crystal & system & theory & remark & result \\
\hline
initially bare Al(111), after adsorbing 1.2 F per nm² & reaction F(g) → F(surface), 0.83 nm² cell & rev-vdW-DF2//r2SCAN+rVV10 & r2SCAN+rVV10 missed its lab check & mean energy change of the reaction on going from zero to this coverage -5.26 eV \\
initially bare Cu(110), after adsorbing 11.2 H per nm² & reaction H(g) → H(surface), 0.72 nm² cell & rev-vdW-DF2//r2SCAN+rVV10 & r2SCAN+rVV10 missed its lab check & mean energy change of the reaction on going from zero to this coverage -2.60 eV \\
Si(111):Cl with one Cl on every top-layer Si atom, plus 3.5 adsorbed Cl per nm² & reaction HCl(g) → Cl(surface) + 1/2 H2(g), 1.15 nm² cell & rev-vdW-DF2//r2SCAN+rVV10 & r2SCAN+rVV10 missed its lab check on metals; a rebuilt layer, which a real surface needn't reach & mean energy change of the reaction on going from zero to this coverage 0.08 eV \\
Br-substituted a-HfO2, 5.0 of the initial 6.7 OH per nm² exchanged for Br & reaction OH(surface) + HBr(g) → Br(surface) + H2O(g), 1.20 nm² cell & rev-vdW-DF2//r2SCAN+rVV10 & not checked against measurements; a rebuilt layer, which a real surface needn't reach; one patch of a glass that a learned potential made & mean energy change of the reaction on going from zero to this coverage -0.23 eV; mean ΔE_rxn from 3.3 nm⁻² up to this coverage 0.12 eV \\
Si0.5Ge0.5(100)-(2×1), one H on each dimer atom, with 6.5 H nm⁻² subsequently substituted by Cl & reaction H(surface) + HCl(g) → Cl(surface) + H2(g), 1.23 nm² cell & RPBE//r2SCAN+rVV10 & r2SCAN+rVV10 missed its lab check on metals; one random arrangement of the alloy & mean energy change of the reaction on going from zero to this coverage -0.50 eV; mean ΔE_rxn from 4.9 nm⁻² up to this coverage -0.32 eV \\